{"formula": "Au2PdBa6", "sg": "P21/c, no. 14", "xc": "r²SCAN", "mean Bader basin volume (Ba) [Å³]": 42.5, "mean Bader basin volume (Pd) [Å³]": 42.2, "mean Bader basin volume (Au) [Å³]": 51.8}